DFT results

With r²SCAN+rVV10, we obtain for a free-standing (010) film of 6 cation layers cut from non-polar orthorhombic (Pbcn) ZrO2 (indexed on a 5.0 × 5.6 × 5.2 Å cell, bare) (remark: this method missed its lab check; the Pbcn crystal isn't quite a minimum; the film left that phase as it relaxed, and what it became depends on the search) a cation layer 1–2 spacing change vs. bulk (layer 1 at surface, avg. of both sides) of -5.9 %, a cation layer 2–3 spacing change vs. bulk (layer 1 at surface, avg. of both sides) of -6.5 % and a cation layer 3–4 spacing change vs. bulk (layer 1 at surface, avg. of both sides) of -6.8 %.
Calculations on a free-standing (100) slab of polar orthorhombic (Pca21) Hf0.5Zr0.5O2 with 6 cation layers (polar axis [001], Hf planes alternating with Zr planes, O → 2 Cl substitution at a coverage of 1 per 26 Å² on each surface) with r²SCAN+rVV10 (remark: not checked against measurements) yield an interlayer relaxation between cation layers 1 and 2 relative to the bulk (numbered from the positive polar surface) of -1.8 %, an interlayer relaxation between cation layers 2 and 3 relative to the bulk (numbered from the positive polar surface) of -0.2 %, an interlayer relaxation between cation layers 3 and 4 relative to the bulk (numbered from the positive polar surface) of -0.2 %, an interlayer relaxation between cation layers 4 and 5 relative to the bulk (numbered from the positive polar surface) of -0.1 % and an interlayer relaxation between cation layers 5 and 6 relative to the bulk (numbered from the positive polar surface) of -1.4 %.
Calculations on an unsupported (-111) nanosheet comprising 5 cationic layers of m-HfO2 (P21/c) (after adsorption of 5 H2O per 44 Å² on each of the two surfaces) with r²SCAN+rVV10 (remark: not checked against measurements) yield a cation layer 1–2 spacing change vs. bulk (layer 1 at surface, avg. of both sides) of -0.1 % and a cation layer 2–3 spacing change vs. bulk (layer 1 at surface, avg. of both sides) of 0.1 %.